The band of the bend of OH bonded to Si (the highest in wavenumber of 3 such; one mode per cell) on amorphous SiO2 with 4.1 OH per nm² (1.5 nm² cell) was studied in rev-vdW-DF2 (remark: not checked against measurements; one small patch, and a learned potential made the glass), where its surface-normal component of the infrared intensity per cell equals 24 km/mol. Within r2SCAN+rVV10, the band of the antisymmetric N-C stretch of CH3 bonded to N (mixed with the rock of CH3 bonded to N; one mode per cell) at the reacting site after the step SiMe3(NMe2) → SiMe3* + NMe2* on bare (111)-oriented Au (1.2 nm² surface cell) (remark: not checked against measurements; the real surface's full reconstruction is left out; the product may have lower forms) is found to have a surface-normal component of the infrared intensity per cell of 0.0 km/mol. Within rev-vdW-DF2, the band of the Al-Cl stretch of Cl bonded to Al and Rh (one mode per cell) at the reacting site after the step AlCl3 → AlCl2* + Cl* on bare Rh(111) (1.0 nm² cell) (remark: not checked against measurements; the product may have lower forms) is found to have a surface-normal component of the infrared intensity per cell of 6.5 km/mol. Within GGA-PBEsol, the band of the bend of GeH bonded to Ge and two Si (the higher in wavenumber of 2 such; one mode per cell) at the reacting site after the step O-H* + MoO2Cl2 → O-MoO2Cl* + HCl on Si$_{0.5}$Ge$_{0.5}$(100), with OH on each dimer's Si and H on its Ge, on alternate sides of the row (1.2 nm² surface cell) (remark: not checked against measurements; one random arrangement of the alloy; the product may have lower forms; rough, from few k-points) is found to have an IR intensity per cell summed over both in-plane directions of 140 km/mol. The band of the Si-Si stretch of SiH3 bonded to Si (mixed with the motion of the slab's own bonds; one mode per cell) at the reacting site after the step SiH3CH3(g) → SiH3* + CH3* (at two bonded surface atoms (bare Si and bare Si)) on Si(110) covered with hydrogen except at the reacting site (1.3 nm² surface cell) was studied in r2SCAN+rVV10 (remark: not checked against measurements; the product may have lower forms; less sure, as it couples to atoms that were held), where its surface-normal component of the infrared intensity per cell equals 0.1 km/mol. The band of the wag of NH2 bonded to Al (mixed with the rock of NH2 bonded to Al; Al-N stretch of NH2 bonded to Al; the highest in wavenumber of 4 such; one mode per cell) on NH$_2$/NH$_3$-terminated AlN(0001) (3:1 ratio, all surface Al atoms capped) (1.0 nm² surface cell) was studied in GGA-PBEsol (remark: not checked against measurements; the slab has an unscreened polarization field), where its surface-normal component of the infrared intensity per cell equals 9.7 km/mol. Within rev-vdW-DF2, the band of the O-H stretch of OH bonded to two Hf (one mode per cell) at the reacting site after the step O-H* + RuCp2 → O-Ru(C5H5)* + CpH on hydroxylated ($\bar{1}$11) face of monoclinic-phase HfO$_2$ with singly coordinated OH at 2.3 nm⁻² and bridging OH at 2.3 nm⁻² (1.3 nm² surface cell) (remark: not checked against measurements; the product may have lower forms) is found to have a surface-normal component of the infrared intensity per cell of 2.4 km/mol. Within GGA-PBEsol, the band of the Si-N stretch of NH2 bonded to Si (2 modes per cell) at the reacting site before the step N-H* + SiMe3Cl → N-SiMe3* + HCl on β-Si3N4(0001) with 6.0 NH2 and 6.0 NH per nm² (1.5 nm² cell) (remark: not checked against measurements; rough, from few k-points) is found to have an IR intensity per cell summed over both in-plane directions of 190 km/mol. Within rev-vdW-DF2, the band of the C-C stretch of CH3 bonded to C (one mode per cell) at the reacting site before the step O-H* + O-ZnEt* → (O)2Zn* + C2H6 (earlier: ZnEt2 binds at O-H and loses Et as C2H6) on amorphous InGaZnO$_4$ surface model (OH coverage = 6.9 nm⁻²) (1.2 nm² surface cell) (remark: not checked against measurements; one small patch, and a learned potential made the glass) is found to have a surface-normal component of the infrared intensity per cell of 0.0 km/mol. Within GGA-PBEsol, the band of the antisymmetric stretch of H bonded to B and Mo (mixed with the symmetric stretch of H bonded to B and Mo; one mode per cell) at the reacting site after the step BH3 → BH2* + H* on bare (110)-oriented Mo (1.1 nm² surface cell) (remark: not checked against measurements; the product may have lower forms) is found to have a surface-normal component of the infrared intensity per cell of 2.3 km/mol. The band of the wag of CH2 bonded to two C (one mode per cell) at the reacting site after the step Ru(chd)(CO)3 → Ru(chd)(CO)2* + CO (chd = 1,3-cyclohexadiene) on hydroxyl-terminated α-Al$_2$O$_3$(0001) (15.3 μ-OH/nm²) (1.4 nm² surface cell) was studied in GGA-PBEsol (remark: not checked against measurements; the product may have lower forms), where its surface-normal component of the infrared intensity per cell equals 0.2 km/mol. Within GGA-PBEsol, the band of the bend of CH bonded to two C and Ru (mixed with the C-C stretch of CH bonded to two C and Ru; the highest in wavenumber of 7 such; 2 modes per cell) at the reacting site after the step RuCp2 → Ru(C5H5)* + C5H5* on ruthenium(0001) carrying a quarter monolayer of oxygen in hcp hollows, (2×2) (1.0 nm² surface cell) (remark: not checked against measurements; the product may have lower forms) is found to have a surface-normal component of the infrared intensity per cell of 0.1 km/mol. Within GGA-PBEsol, the band of the Mo-O stretch of O bonded to Mo and two Ti (mixed with the symmetric Mo-O stretch of O bonded to Mo and Ti; one mode per cell) at the reacting site after the step MoO2Cl* → MoO2* + Cl* (earlier: MoO2Cl2 dissociates at its bond to Cl) on clean (101) surface of anatase TiO$_2$ (1.2 nm² surface cell) (remark: not checked against measurements; the product may have lower forms; less sure, as it couples to atoms that were held) is found to have a surface-normal component of the infrared intensity per cell of 23 km/mol. Within r2SCAN+rVV10, the band of the antisymmetric Al-N stretch of N bonded to two Al and two C (mixed with the skeletal bend at N bonded to two Al and two C; one mode per cell) at the reacting site after the step SiMe3* → SiMe2* + Me* (earlier: SiMe3(NMe2) dissociates at its bond to NMe2) on bare (111)-oriented Al (1.1 nm² surface cell) (remark: not checked against measurements; the product may have lower forms) is found to have a surface-normal component of the infrared intensity per cell of 0.5 km/mol. The band of the symmetric C-H stretch of CH3 bonded to Si (3 modes per cell) at the reacting site after the step SiMe3(NMe2) → SiMe3* + NMe2* on bare Ag(111) (1.2 nm² cell) was studied in rev-vdW-DF2 (remark: not checked against measurements; the product may have lower forms), where its surface-normal component of the infrared intensity per cell equals 10 km/mol.